| crystal | symmetry | system | functional | remark | result |
|---|---|---|---|---|---|
| Zr$_{4}$CSb$_{2}$As | P-3m1 | (11-20) slab, 9.0 Å film | HSE06 | - | D(E) averaged from about 0.2 eV below to about 0.2 eV above E$_{F}$ 0.336 states/eV per atom |
| Hg2Zn3S3Se2 | R3m | I substituting for Se (site 1 of 2), 1 in 8 | HSE06 | - | theoretical width of the largest electronic gap close to E$_{F}$ 0.527 eV; theoretical highest occupied to lowest unoccupied eigenvalue gap 0.000 eV |
| In$_{2}$TeS$_{4}$ | C2/m | - | HSE06+D3 | - | density 4.204 g/cm^3; ⟨d$_{NN}$⟩ 2.469 Å; lattice parameter a 12.57 Å; cell parameter along the b axis 3.887 Å; unit-cell parameter c 9.548 Å; lattice angle β of the conventional cell 124.7 deg |
| HfCuTlS$_{3}$ | Cmcm | (1 1 0) slab, 10.6 Å film | r2SCAN+SOC | doubtful: it includes the strain energy of another functional's geometry | surface energy per unit area 0.55 J m-2 |
| Ruddlesden–Popper Sn$_{2}$Ba$_{3}$O$_{7}$ | - | substitutional Hf impurity at the Sn site (Hf$_{\mathrm{Sn}}$), 1 in 4 | AM05 | doubtful: it includes the strain energy of another functional's geometry | ΔE$_{sub}$ -6.39 eV |
| Sn$_{3}$Pb$_{3}$S$_{2}$Se$_{4}$ | P-3m1 | (10-10) slab, 7.3 Å film | vdW-DF3-opt1 | - | EA 4.40 eV |
| Sn$_{2}$Cu$_{2}$Au$_{3}$Ag | Pm | neutral Cu-site vacancy (V$_{\mathrm{Cu}}$) (next to 1 Ag, 3 Au, 2 Cu and 4 Sn), 32-atom cell, from the pure elements | HSE06 | doubtful: it includes the strain energy of another functional's geometry | formation enthalpy 0.28 eV |
| NiAs-type aluminum phosphide | P6$_{3}$/mmc | neutral antisite Al on the P sublattice (Al$_{\mathrm{P}}$), 72-atom cell, P-rich | AM05 | doubtful: it includes the strain energy of another functional's geometry | formation enthalpy 2.85 eV |
| PtKCsTe$_{2}$ | Imm2 | - | HISS | - | theoretical VBM–CBM gap 1.96 eV |
| HfLa$_{2}$CaO$_{6}$ | P2$_{1}$/c | (0 1 0) slab, 11.9 Å film | r2SCAN | - | ionization energy 5.55 eV |
| Sc4InN3 | P63/mmc | neutral Sc interstitial, 48-atom cell, from the pure elements | LDA | doubtful: it includes the strain energy of another functional's geometry | formation enthalpy 1.72 eV |
| Hf$_{3}$Cu$_{2}$In$_{2}$Se$_{8}$ | P-1 | substitutional Te impurity at the Se site (Te$_{\mathrm{Se}}$) (site 3 of 4), 1 in 16 | HSE06 | - | theoretical width of the largest electronic gap close to E$_{F}$ 0.928 eV; theoretical highest occupied to lowest unoccupied eigenvalue gap 0.928 eV |